Relaxed structures from a DFT study of the reaction Al(CH3)2Cl* → Al(CH3)Cl* + CH3* on Al-terminated γ-TiAl(110) precovered with 6.6 I per nm²

They can include metastable forms and reference structures, such as a clean host or a free molecule. Learned potentials proposed many of the starting structures, and made any amorphous part.

A slab (Al48I9Ti36), relaxed in rev-vdW-DF2 with the first 48 atoms held:
93
Lattice="12.1905 0 0 -4.0635 11.2331 0 0 0 27.5" pbc="T T F"
Al 0 1.404 6
Al 4.064 1.404 6
Al 8.127 1.404 6
Al 0 4.212 6
Al 4.064 4.212 6
Al 8.127 4.212 6
Al 0 7.021 6
Al 4.064 7.021 6
Al 8.127 7.021 6
Al 0 9.829 6
Al 4.064 9.829 6
Al 8.127 9.829 6
Ti 2.032 0 7.404
Ti 6.095 0 7.404
Ti 10.159 0 7.404
Ti 2.032 2.808 7.404
Ti 6.095 2.808 7.404
Ti 10.159 2.808 7.404
Ti -2.032 5.617 7.404
Ti 2.032 5.617 7.404
Ti 6.095 5.617 7.404
Ti -2.032 8.425 7.404
Ti 2.032 8.425 7.404
Ti 6.095 8.425 7.404
Al 0 1.404 8.808
Al 4.064 1.404 8.808
Al 8.127 1.404 8.808
Al 0 4.212 8.808
Al 4.064 4.212 8.808
Al 8.127 4.212 8.808
Al 0 7.021 8.808
Al 4.064 7.021 8.808
Al 8.127 7.021 8.808
Al 0 9.829 8.808
Al 4.064 9.829 8.808
Al 8.127 9.829 8.808
Ti 2.032 0 10.212
Ti 6.095 0 10.212
Ti 10.159 0 10.212
Ti 2.032 2.808 10.212
Ti 6.095 2.808 10.212
Ti 10.159 2.808 10.212
Ti -2.032 5.617 10.212
Ti 2.032 5.617 10.212
Ti 6.095 5.617 10.212
Ti -2.032 8.425 10.212
Ti 2.032 8.425 10.212
Ti 6.095 8.425 10.212
Al -0.003 1.417 11.565
Al 4.063 1.419 11.614
Al 0 4.196 11.607
Al 8.109 4.214 11.589
Al 4.072 4.257 11.6
Al -0.007 6.99 11.64
Al 4.065 7.049 11.573
Al 8.128 7.031 11.632
Al -0.005 9.841 11.6
Al 8.143 9.864 11.62
Al 8.115 1.369 11.654
Al 4.068 9.813 11.682
Ti 6.079 2.898 12.945
Ti 10.087 5.503 13.021
Ti -2.009 8.509 12.982
Ti 2.009 11.181 13.033
Ti 2.079 0.069 13.1
Ti 10.009 2.774 13.118
Ti 2.168 2.894 13.101
Ti 2.085 5.613 13.107
Ti 6.095 5.692 13.075
Ti 1.876 8.409 13.124
Ti 6.239 8.488 13.134
Ti 6.135 11.201 13.108
Al 0.056 1.525 14.097
Al 4.06 7.158 14.128
Al 4.361 1.449 14.331
Al -0.059 4.237 14.252
Al -0.394 6.988 14.371
Al 8.459 7.037 14.364
Al 8.059 4.227 14.479
Al 4.194 4.249 14.593
Al 8.35 9.826 14.611
Al -0.043 9.857 14.617
Al 3.925 9.878 14.579
Al 7.496 1.455 14.722
I 10.188 1.248 15.712
I 2.106 1.479 15.841
I 1.805 6.929 15.817
I 6.22 7.013 15.828
I 7.518 3.16 17.009
I 8.306 9.719 17.234
I 4.028 9.845 17.219
I 0.077 9.954 17.225
I 3.933 4.322 17.257
